{"formula": "RbCs₃OBr₂", "sg": "Immm", "xc": "TPSS", "remark": "doubtful: it includes the strain energy of another functional's geometry", "energy of mixing from Rb4OBr2 and Cs4OBr2 in the I4/mmm structure [meV/atom]": -9.439}
{"formula": "Rb₂Cs₂OBr₂", "sg": "I4/mmm", "xc": "TPSS", "remark": "doubtful: it includes the strain energy of another functional's geometry", "energy of mixing from Rb4OBr2 and Cs4OBr2 in the I4/mmm structure [meV/atom]": -24.87}